Crystal  System  Functional  Remark  Ns↑ − Ns↓ in the atom's PAW sphere [electrons]  Atomic p spin population (PAW sphere) [electrons]  l = 2 spin population in the atom's PAW augmentation sphere [electrons]
amorphous InGaZnO4 of low density (4.75 g/cm³)  Ga atom (neighbours O at 1.85, 1.86, 1.86 and 1.86 Å; nearest metal In at 2.97 Å; 3.5 Å from the defect) at an O vacancy holding one H (charge 0; as H on metal; the missing O was bonded to 1 In, 1 Ga and 1 Zn; nearest metals In at 2.1 Å, Zn at 2.1 Å, Ga at 3.0 Å, Ga at 3.5 Å and Zn at 3.7 Å)  HSE06 on r²SCAN geometries  a learned potential made the glass; this form is never the stable one in HSE06  0.002  -0.001  0.002